First-principles data

Task: estimate the DD-PBE0 on HSE06 geometries result for a Se dopant on a C site in 4H-silicon carbide (4H polytype, charge +1, spin 1/2, on the hexagonal site of C, about Cs symmetry, nucleus: C with 4 Si at 1.84 to 1.89 Å, 1.84 Å from the atom with the most spin).
Answer: carbon-13 contact hyperfine coupling 49.4 MHz, ¹³C anisotropic hyperfine parameter b (A∥ = a + 2b) 0.86 MHz and integrated spin magnetization in the atom's Voronoi volume 0.028 electrons